Computed values

r2SCAN meta-GGA gives LiRhIn2 (Fm-3m) a crystal density of 8.35 g/cm³, a ΔE vs. competing phases of -20 meV/atom, a cohesive energy E_c of 3.45 eV atom⁻¹ and an electronic DOS g(E_F) of 0.35 per eV per atom.
r2SCAN+rVV10 gives Zr3Sb (I-4) a volume of 23 Å^3/atom.
r2SCAN meta-GGA gives the (010) surface of Sr8Ta15AsO48 (P1) a surface energy of 1.3 J/m².
r2SCAN meta-GGA predicts that CeRu2CP (Cmcm) (remark: the magnetic order is undecided) has a total magnetic moment per atom of 0.0 Bohr magnetons per atom.
r2SCAN meta-GGA gives MnFeGa (P63/mmc) a maximum atomic magnetic moment μ_max of 3.50 μB, a spontaneous magnetization of 1.74 T, a Fermi-level spin polarization magnitude of 70 % and a ferromagnetic stabilization energy relative to the lowest competing magnetic order of 29 meV per magnetic atom.
r2SCAN+rVV10 gives the (11-1) surface of ordered AuGaTe1.5Se0.5 (C2) a surface energy of 0.3 J/m².
HSE06 hybrid DFT gives Mg2MnWO6 (R3) a computed bandgap of 3.0 eV.
HSE06 hybrid DFT gives Bi2MnScO6 (C2/c) a total magnetic moment per atom of 0.0 Bohr magnetons per atom.
r2SCAN+D4 gives CdBi (C2/m) a volume of 29 Å^3/atom.
r2SCAN meta-GGA gives Mg2InN (P63/mmc) an enthalpy of formation of -0.6 eV atom⁻¹.
r2SCAN+rVV10 predicts that Hg8Tl (I4/mmm) has a Wulff shape elongation of 1, a Wulff shape flatness of 1.019, an average surface energy γ_avg of the Wulff particle of 0.44 J/m², a formation energy at a particle size of 5 nm of 0.062 eV atom⁻¹ and a sphericity Ψ of the equilibrium particle shape of 0.97.
DD-r2SCANH with spin-orbit coupling predicts that Sr2ZnAsP (Cmc21) has a difference between the lowest direct and fundamental band gaps (E_dir − E_g) in DD-r2SCANH of 0.00 eV.
HSE06 hybrid DFT gives ordered CuGa0.5Al0.5S2 (I-4) a computed minimum direct band gap of 2.61 eV, a crystal density of 3.88 g/cm³ and a ΔE vs. competing phases of 1 meV/atom.
HSE06 hybrid DFT gives MgZrO3 (R-3) a computed minimum direct band gap of 6.34 eV, a crystal density of 4.70 g/cm³ and a ΔE vs. competing phases of 65 meV/atom.
DFT (PBEsol) predicts that Ta5Si3N (P63/mcm) has a volume of 14 Å^3/atom.
r2SCAN meta-GGA gives Ti9C2N4 (P-3c1) a crystal density of 4.97 g/cm³, a ΔE vs. competing phases of 104 meV/atom, a cohesive energy E_c of 6.44 eV atom⁻¹ and an electronic DOS g(E_F) of 0.68 per eV per atom.